Crystal  Space group  Case  Method  Mean Se 3d5/2 core-electron binding energy (CEBE) neglecting final-state effects [eV]  Span of 3d5/2 core-level energies over all selenium sites without final-state effects [eV]
copper mercury selenide CuHg2Se3  Imm2, orthorhombic  element: Se  r2SCAN, initial state alone  53.33  0.09